Calculated properties

With DFT (r2SCAN), we obtain for Ca3Ge4Zn4 (space group Immm) a field gradient Vzz (Zn) of -2.26 ×10²¹ V/m², a field gradient's asymmetry (Zn) of 0.90, a quadrupole coupling size (Zn) of 6.67 MHz and a highest NQR line (Zn) of 1.79 MHz.
With DFT (r2SCAN), we obtain for C3GaTa4 (space group P6_3/mmc) a field gradient Vzz (Ga) of -13.6 ×10²¹ V/m², a field gradient's asymmetry (Ga) of 0.00, a quadrupole coupling size (Ga) of 56.3 MHz and a highest NQR line (Ga) of 28.2 MHz.
With DFT (r2SCAN), we obtain for CaCuRhSi2 (space group I-4m2) a field gradient Vzz (Ca) of -0.46 ×10²¹ V/m², a field gradient's asymmetry (Ca) of 0.00, a quadrupole coupling size (Ca) of 0.457 MHz, a highest NQR line (Ca) of 0.098 MHz, a field gradient Vzz (Rh) of -4.19 ×10²¹ V/m² and a field gradient's asymmetry (Rh) of 0.00.
With r2SCAN+rVV10, we obtain for Ag2Cl6Pb (space group C2/c) a field gradient Vzz (Ag) of 6.50 ×10²¹ V/m², a field gradient's asymmetry (Ag) of 0.06, a field gradient Vzz (Pb) of -13.3 ×10²¹ V/m² and a field gradient's asymmetry (Pb) of 0.52.
With r2SCAN+rVV10, we obtain for CuAlP2S6 (space group R3) a field gradient Vzz (Cu) of 5.93 ×10²¹ V/m², a field gradient's asymmetry (Cu) of 0.00, a quadrupole coupling size (Cu) of 31.5 MHz, a highest NQR line (Cu) of 15.8 MHz, a field gradient Vzz (Al) of -0.188 ×10²¹ V/m² and a field gradient's asymmetry (Al) of 0.00.
With DFT (r2SCAN), we obtain for Ti2V4As3N3 (space group C2/c) a field gradient Vzz (Ti) of -0.17 ×10²¹ V/m², a field gradient's asymmetry (Ti) of 0.08, a quadrupole coupling size (Ti) of 1.04 MHz and a highest NQR line (Ti) of 0.222 MHz.
With r2SCAN+rVV10, we obtain for Zn(NO3)2 (space group R3) a field gradient Vzz (Zn) of -2.44 ×10²¹ V/m², a field gradient's asymmetry (Zn) of 0.00, a quadrupole coupling size (Zn) of 7.20 MHz and a highest NQR line (Zn) of 2.16 MHz.
With DFT (r2SCAN), we obtain for Co3PPa (space group I4mm) a field gradient Vzz (P) of -0.73 ×10²¹ V/m² and a field gradient's asymmetry (P) of 0.00.
With DFT (r2SCAN), we obtain for Ga2Pd8Te (space group Immm) a field gradient Vzz (Ga) of 2.23 ×10²¹ V/m², a field gradient's asymmetry (Ga) of 0.46, a quadrupole coupling size (Ga) of 9.22 MHz, a highest NQR line (Ga) of 4.77 MHz, a field gradient Vzz (Te) of 3.82 ×10²¹ V/m² and a field gradient's asymmetry (Te) of 0.35.
With DFT (r2SCAN), we obtain for calcium copper titanate (space group Im-3) a field gradient Vzz (Ca) of 0.00 ×10²¹ V/m², a field gradient Vzz (Cu) of -9.53 ×10²¹ V/m², a field gradient's asymmetry (Cu) of 0.10, a quadrupole coupling size (Cu) of 50.7 MHz, a highest NQR line (Cu) of 25.4 MHz and a field gradient Vzz (Ti) of -0.72 ×10²¹ V/m².
Calculations on AgAlGeSe4 (space group I-4) with r2SCAN+rVV10 yield a field gradient Vzz (Ge) of 1.47 ×10²¹ V/m², a field gradient's asymmetry (Ge) of 0.00, a quadrupole coupling size (Ge) of 6.95 MHz, a highest NQR line (Ge) of 1.16 MHz, a field gradient Vzz (Se) of 29.1 ×10²¹ V/m² and a field gradient's asymmetry (Se) of 0.63.
Calculations on CuGaLaO5Sr (space group Cm) with r2SCAN+U yield a field gradient Vzz (Sr) of -4.40 ×10²¹ V/m², a field gradient's asymmetry (Sr) of 0.67, a quadrupole coupling size (Sr) of 32.5 MHz, a highest NQR line (Sr) of 5.21 MHz, a field gradient Vzz (La) of -11.1 ×10²¹ V/m² and a field gradient's asymmetry (La) of 0.32.